First-principles data

4H-SiC [P63mc], (10-10) surface, 10.7 Å film, hydrogen-capped
functional: HSE06@PBE
computed band gap: 3.58 eV
measured: bulk SiC (4H, P63mc): band gap 3.2 eV (298 K)

α-quartz silica [P3₁21], neutral point defect V_Si, simulation box of 27 atoms
functional: PBE+D3
net spin moment of the cell: 4 μB
largest spin moment on one atom: 0.959 μB

Heusler MnCo₂Si (110), 7.9-Å-thick slab
functional: vdW-DF2
work function: 4.68 eV

Nb4Se7Te [P3m1], Sc substituting for Nb (site 4 of 4), 1 in 12
functional: PBE+D3(BJ)
density of states within about 0.4 eV of the Fermi level: 0.706 states/eV per atom

YAu₄In [F-43m]
functional: PBEsol
remark: doubtful: it includes the strain energy of another functional's geometry
formation energy: -0.47 eV/atom

Zr₂RuFeSe₂ (11-20) [R3m], 6.3-Å-thick slab
functional: PET-OMat-S (machine-learned potential)
surface energy: 1.08 J/m2

K9Te3H2F [P-3m1], Sb substituting for Te (site 2 of 2), 1 in 6
functional: WC
computed widest gap near the Fermi level: 2.399 eV
computed gap between filled and empty levels: 0.000 eV

NaLaZn₄P₄ [P2/m]
functional: PET-MAD-S 1.6 (machine-learned potential)
volume: 19.6 Å³/atom